Calculated properties

Compound & Case & Functional & Result \\
\hline
antipolar orthorhombic (Pbca) Hf0.5Zr0.5O2 with Ba on 6.25% of the cation sites and compensating vacancies on 3.12% of the O sites & clamped to the polar phase's (111) plane at -2% biaxial strain, in its own lowest orientation, one quasi-random Hf15Zr15Ba2O62 cell & r2SCAN+rVV10 & cell volume divided by the number of cation sites 33.37 Å^3; mean in-plane stress (tensile positive) -5.9 GPa \\
non-polar orthorhombic (Pbcn) Hf0.5Zr0.5O2 with La on 6.25% of the cation sites and H on 3.12% of the anion sites & stress-free, one quasi-random Hf15Zr15La2O62H2 cell & r2SCAN+rVV10 & cell volume divided by the number of cation sites 36.73 Å^3 \\
cation-deficient wurtzite Al₀.₇₅Sc₀.₂₅N with 2.08% of cation sites vacant to compensate O on 6.25% of anion sites & (0001) film, equibiaxial strain -2%, one SQS realization (Al₃₅Sc₁₂N₄₅O₃), lowest unconstrained path found for polarization switching in 48 f.u. & r2SCAN+rVV10 & transition-state cell volume normalised by the number of cation sites 22.27 Å^3; transition-state c/a ratio 1.635; theoretical bandgap energy (at the transition state) 3.61 eV \\
layered hexagonal (held flat) GaN with Mg on 16.7% of the cation sites and Si on 16.7% of the cation sites & clamped to the wurtzite phase's (0001) plane at -2% biaxial strain, one quasi-random Ga32Mg8Si8N48 cell & r2SCAN+rVV10 & cell volume divided by the number of cation sites 21.96 Å^3; c/a axial ratio 1.700; mean in-plane stress (tensile positive) -24.5 GPa \\
GaN (wurtzite), Zn content 4.17% and Ge content 4.17% of cation sites & fully relaxed, one Ga₄₄Zn₂Ge₂N₄₈ SQS, uniform switching through the layered hexagonal (P6_3/mmc) structure & r2SCAN+rVV10 & transition-state cell volume normalised by the number of cation sites 22.21 Å^3; transition-state c/a ratio 1.427; theoretical bandgap energy (at the transition state) 1.79 eV \\
AlN (wurtzite), Li content 4.17% and Hf content 8.33% of cation sites & zero stress, one Al₄₂Hf₄Li₂N₄₈ SQS supercell, best unconstrained minimum-energy path found for switching 48 f.u. & r2SCAN+rVV10 & transition-state cell volume normalised by the number of cation sites 21.90 Å^3; transition-state c/a ratio 1.604; theoretical bandgap energy (at the transition state) 3.41 eV \\
Y-doped antipolar orthorhombic Pbca ZrO₂ with 12.5% Y on the cation sites and 3.12% charge-compensating O vacancies on the O sites & Zr₂₈Y₄O₆₂ SQS supercell, one configuration, matched to the polar phase's (111) plane at -2% biaxial strain, own lowest-energy orientation & r2SCAN+rVV10 & cell volume divided by the number of cation sites 33.81 Å^3; mean in-plane stress (tensile positive) -5.8 GPa \\
ZB Al₀.₇₅Sc₀.₂₅N:Ca,O (4.17% of cations replaced by Ca, 4.17% of anions by O) & fully relaxed, single Al₃₄Sc₁₂Ca₂N₄₆O₂ SQS & r2SCAN+rVV10 & cell volume divided by the number of cation sites 23.08 Å^3 \\